Simulation summary

| Compound | Space group | Case | Method | a-axis length [angstrom] | c lattice constant [angstrom] | ⟨d⟩ from the doped site to its 6 NNs [angstrom] | ΔV_atom/V_atom [%] |
|---|---|---|---|---|---|---|---|
| cadmium(II) sulfide | I4/mmm | point defect In_{Cd}, (001)-oriented, in-plane biaxial strain of +3%, 1 of 16 sites doped | PBEsol | 3.937 | 5.300 | 2.691 | 0.192 |